With MGGAC, we obtain for the (110) Zr3RhN surface (Cmcm) (12.5 Å thick) an electronic DOS in a window of about ±0.2 eV centered on the Fermi energy of 0.673 states/eV per atom.